[PBEsol] Sn2Si5Ge7 [Cm], Al substituting for Si (site 3 of 5), 1 in 15: theoretical HOMO-LUMO energy gap ΔE_HL = 0.000 eV
[PBE] ordered InP0.5As0.5 [Pmm2], +1% in-plane biaxial strain, (100)-oriented (pseudocubic {110}): theoretical HOMO-LUMO energy gap ΔE_HL = 0.138 eV
[PBE] Pb2Mo [P3112]: theoretical HOMO-LUMO energy gap ΔE_HL = 0.000 eV
[PBE] W2S3Te [P3m1], neutral S vacancy (site 3 of 3), 24-atom cell: theoretical HOMO-LUMO energy gap ΔE_HL = 0.000 eV
[PBEsol] In5Al3P2Sb6 [Pm], neutral F interstitial, 32-atom cell: theoretical HOMO-LUMO energy gap ΔE_HL = 0.000 eV
[LDA] Ga2InP2As [P3m1], N_P (next to 4 Ga), substituted fraction x = 1/8: theoretical HOMO-LUMO energy gap ΔE_HL = 0.000 eV
[PBE+D3(BJ)] 4H-SnSe2 [P63mc], neutral Se vacancy (site 1 of 2), under -3% of biaxial strain in the (0001) plane, 24-atom cell: theoretical HOMO-LUMO energy gap ΔE_HL = 0.000 eV
[r2SCANh] ZrHf2Se6 [P-3m1], P_Se (site 2 of 3), dopant: P, 16.7% (remark: doubtful: the moment doesn't fit the electron count, so bands are partly filled on this k-mesh): theoretical HOMO-LUMO energy gap ΔE_HL = 0.000 eV, total spin moment m_s of the cell = 0.625 μ_B, highest spin magnetic moment among all atomic sites = 0.199 μ_B
[WC] W2MoSi6 [C222], Nb substituting for W, 25% Nb: theoretical HOMO-LUMO energy gap ΔE_HL = 0.000 eV
[HSE06@PBE] NbTaO5 [Pmc21], N_O (site 1 of 5), dopant: N, 10%: theoretical HOMO-LUMO energy gap ΔE_HL = 1.457 eV, total spin moment m_s of the cell = 1 μ_B, highest spin magnetic moment among all atomic sites = 0.284 μ_B
[PBEsol] zirconium silicon sulfide [Cmme], neutral V_Zr, (110)-oriented, in-plane biaxial strain of +1.6%, supercell size 24 atoms: theoretical HOMO-LUMO energy gap ΔE_HL = 0.000 eV
[PBE] CuAu-ordered Ga2AsSb [P-4m2]: theoretical HOMO-LUMO energy gap ΔE_HL = 0.000 eV
[PBE] ordered CdTe0.75Se0.25 [P-43m], Bi_Te, dopant: Bi, 8.33%: theoretical HOMO-LUMO energy gap ΔE_HL = 0.000 eV
[AM05] indium monotelluride [I4/mcm], Se_Te, doped with 25% selenium and biaxially strained by +1% in the (001) plane: theoretical HOMO-LUMO energy gap ΔE_HL = 0.000 eV
[PBE] ordered Sn1.5Ge1.5N4 [Pm], neutral V_Sn (site 1 of 3), 28-atom simulation cell: theoretical HOMO-LUMO energy gap ΔE_HL = 0.000 eV
[PBE0+D3(BJ)] sodium orthovanadate [I-42m], Sn_V, substituted fraction x = 1/4: theoretical HOMO-LUMO energy gap ΔE_HL = 0.000 eV, total spin moment m_s of the cell = 1 μ_B, highest spin magnetic moment among all atomic sites = 0.238 μ_B
[GFN1-xTB (tight binding)] ordered Ge0.2Si0.8 [C2/m], Ga_Ge, substituted fraction x = 1/6: theoretical HOMO-LUMO energy gap ΔE_HL = 0.000 eV
[HSE06] Ta2PdSe5, neutral Pd_Se (next to 3 Ta) in a sheet, 32-atom simulation cell: theoretical HOMO-LUMO energy gap ΔE_HL = 0.195 eV
[PBE] ordered Ga0.75Al0.25P0.5Sb0.5 [Cm]: theoretical HOMO-LUMO energy gap ΔE_HL = 0.020 eV
[PBE] ordered Hf0.5Ti0.5Se2 [Pc], Sb_Se (site 3 of 4), substituted fraction x = 1/16: theoretical HOMO-LUMO energy gap ΔE_HL = 0.000 eV
[PBE+D3(BJ)] ordered MoS0.25Se1.75 [P3m1], neutral V_Mo (site 2 of 4), 36-atom simulation cell (remark: doubtful: the moment doesn't fit the electron count, so bands are partly filled on this k-mesh): theoretical HOMO-LUMO energy gap ΔE_HL = 0.000 eV
[PBEsol] SiGe [C2/m], N substituting for Ge, under -1% of biaxial strain in the (11-20) plane ({110} on the underlying cubic axes), 12.5% N: theoretical HOMO-LUMO energy gap ΔE_HL = 0.000 eV
[HSE03] ordered Mg0.5Zn0.5SiO3 [R3], Si-site vanadium (site 1 of 2), dopant: V, 12.5%: theoretical HOMO-LUMO energy gap ΔE_HL = 2.946 eV, total spin moment m_s of the cell = 1 μ_B, highest spin magnetic moment among all atomic sites = 0.797 μ_B
[PBE] MnCoF4 [Cmm2], neutral Mn-on-Co antisite, 24-atom cell (remark: doubtful): theoretical HOMO-LUMO energy gap ΔE_HL = 0.381 eV
[LDA] ordered PbS0.5Te0.5 [R-3m], neutral Te_Pb, 28-atom simulation cell: theoretical HOMO-LUMO energy gap ΔE_HL = 0.028 eV
[HSEsol] antimony trisulfide, I_S (6-fold site) in a sheet, in-plane strain ε_xx = ε_yy = -0.5%, 3.7% I: theoretical HOMO-LUMO energy gap ΔE_HL = 0.000 eV
[PBE] ordered In0.5Al0.5As0.5Sb0.5 [Pm], Pb_Al (next to 3 As and 1 Sb), substituted fraction x = 1/8: theoretical HOMO-LUMO energy gap ΔE_HL = 0.000 eV
[PBE] ordered Ge0.25Si0.75 [P2/m], neutral V_Si (next to 2 Ge and 2 Si), 32-atom simulation cell (remark: doubtful: the moment doesn't fit the electron count, so bands are partly filled on this k-mesh): theoretical HOMO-LUMO energy gap ΔE_HL = 0.000 eV
[revPBE] CuPt-ordered InGaAs2 [R3m], neutral As-on-In antisite, 28-atom cell: theoretical HOMO-LUMO energy gap ΔE_HL = 0.000 eV
[LDA] ordered In0.6Ga0.2Al0.2Sb [Cm], Pb_In (site 1 of 3), substituted fraction x = 1/9: theoretical HOMO-LUMO energy gap ΔE_HL = 0.000 eV
[HSE06] WSTe [P-6m2]: theoretical HOMO-LUMO energy gap ΔE_HL = 0.129 eV
[PBEsol] ordered In0.75Al0.25As [R3m], Si_As (site 2 of 4), dopant: Si, 25%: theoretical HOMO-LUMO energy gap ΔE_HL = 0.000 eV